First-principles data

Calculations on the (100) surface of AgAl3 (space group Pmmn) (4.4 Å film) with PBEsol yield a surface energy of 1.1 J/m2.
Calculations on the point defect Ga_Zn (site 1 of 5) in CdZn₅SSe₅ (space group P3m1) (site fraction 1/15) with PBEsol yield a substitution energy of 1.3 eV.
Calculations on the (110) facet of TaAu₅ (space group P4/mmm) (t_film = 6.2 Å) with PBEsol yield a density of states within about 0.2 eV of the Fermi level of 0.569 states/eV per atom.
With HSE06, we obtain for Ni₂SnSb (space group P6̄m2) a computed band gap of 0.0 eV.
Calculations on Hf2Zr4GaSb2 (space group Amm2) with HISS yield a computed band gap of 0.0 eV.
With PBEsol, we obtain for the point defect Ru_Cu (site 1 of 2) in Cu₃Nb₂O₈ (space group P1̄) (site fraction 1/6) (remark: not the ground state; doubtful: the moment doesn't fit the electron count, so bands are partly filled on this k-mesh) a density of states within about 0.4 eV of the Fermi level of 0.439 states/eV per atom, a spin polarisation near the Fermi level of -25.75 %, a net spin moment of the cell of 4.221 μB and a largest spin moment on one atom of 0.976 μB.
Measurements on bulk BaIrO3 (9R, C2/m) find an optical gap of 0.15 eV (single crystal, approximate, gap opening below the 180 K magnetic transition). Calculations on the (101̄0) facet of BaIrO₃ (space group P6₃mc) (t_film = 19.8 Å) with HSEsol yield a computed band gap of 0.0 eV.
With HSE06, we obtain for the (110) facet of Ti₃RhPt₂ (space group P4/mmm) (t_film = 8.0 Å) (remark: doubtful: it includes the strain energy of another functional's geometry) a surface energy of 2.2 J/m2.
With r2SCAN+SOC, we obtain for the (110) facet of Ta₅Mo₄ (space group I4/mmm) (t_film = 13.6 Å) a work function of 4.8 eV.
Calculations on the point defect Mn_Ru in CsCl-type RuSi (site fraction 1/16) with HSE06 yield a density of states within about 0.4 eV of the Fermi level of 0.101 states/eV per atom.
Calculations on PdAuSnSb (space group P3m1) with SevenNet-l3i5 (machine-learned potential) yield an elastic constant C44 of 15.73 GPa, a Poisson's ratio (Hill average) of 0.415, a longitudinal speed of sound in a polycrystal of 3.259 km/s, a transverse speed of sound in a polycrystal of 1.240 km/s and an elastic Debye temperature of 148.5 K.
With PBEsol+DMFT, we obtain for the point defect Pt_Pd in MnFe₂Pd₂Ni₇ (space group P4̄m2) (site fraction 1/8) a largest lasting moment of a d shell in the paramagnet of 3.758 μB and a largest instantaneous moment of a d shell of 3.876 μB.
Calculations on the (100) facet of AgSbSe₃ (space group C2/m) (t_film = 6.8 Å) with MS1 yield a density of states within about 0.2 eV of the Fermi level of 0.360 states/eV per atom.
Calculations on the point defect La_Nb in AlB2-type NbB₂ (space group P6/mmm) (site fraction 1/8) with HSE06 yield a density of states within about 0.4 eV of the Fermi level of 0.290 states/eV per atom.
Calculations on MgMnRhPt (space group F4̄3m) with MACE-MPA-0 (machine-learned potential) yield a shear modulus (Hill average) of 50.88 GPa, a Young's modulus (Hill average) of 137.6 GPa, an elastic constant C11 of 179.7 GPa, an elastic constant C12 of 143.2 GPa, an elastic constant C44 of 98.02 GPa and a Poisson's ratio (Hill average) of 0.352.
With MS1, we obtain for the point defect W_Bi in YCd₂BiO₆ (space group R3) (site fraction 1/4) a computed widest gap near the Fermi level of 1.410 eV and a computed gap between filled and empty levels of 0.000 eV.
Calculations on the (110) facet of Ni₃In₄ (space group C2/m) (t_film = 3.9 Å) with PBEsol yield a surface energy of 1.2 J/m2.
Calculations on the point defect Cuᵢ⁰ in VCl₃ (space group P3̄1m) (V-rich environment, 24 atoms per supercell) with MS1 (remark: doubtful: it includes the strain energy of another functional's geometry) yield a defect formation energy of 1.0 eV.
Calculations on the point defect Si_C in Sc₄C₂SSe (space group P6̄m2) (site fraction 1/8) with N12 yield a density of states within about 0.4 eV of the Fermi level of 0.168 states/eV per atom.
Calculations on the (100) facet of RaBe₂P₂ (space group I4/mmm) (t_film = 9.4 Å) with HSE06 yield an ionization energy of 4.2 eV.
With vdW-DF-cx, we obtain for Ba₆IrPt (space group R3̄) a computed band gap of 0.0 eV.
With r2SCAN, we obtain for ZnCdHgO₃ (space group C2/m) a bulk modulus of 95 GPa.
With PBEsol, we obtain for Ca₂CrNbO₆ (space group P2₁/c) (remark: not the ground state) a bulk modulus of 182 GPa.
With PET-OMAD-S (machine-learned potential), we obtain for Nb14PtSn (space group Cmmm) a shear modulus (Hill average) of 44.21 GPa, a Young's modulus (Hill average) of 121.5 GPa and a Poisson's ratio (Hill average) of 0.373.